First-principles data

Q: What does optB88-vdW give for SrLaCuSe₃(0 1 0) surface [No. 11] (film thickness 10.3 Å) (remark: doubtful: it includes the strain energy of another functional's geometry)?
A: The surface energy γ is 0.9 J/m^2.

Q: What does PBEsol give for FeIr₂Ni(1 0 0) surface [No. 119] (film thickness 3.6 Å)?
A: The surface energy γ is 2.8 J/m^2.

Q: What does WC give for the (110) surface of AlVO4 [Cmcm] (4.5 Å film) (remark: doubtful: it includes the strain energy of another functional's geometry)?
A: The surface energy γ is 0.7 J/m^2.

Task: estimate the r²SCAN result for the (110) surface of FeCoAl2 [Fm-3m] (10.0 Å film) (remark: doubtful: it includes the strain energy of another functional's geometry).
Answer: surface energy γ 2.2 J/m^2